Simulation summary

## YAlCO (P63mc), (11-20) surface, 3.4 Å film
GGA-PBEsol results
electron affinity χ: 2.09 eV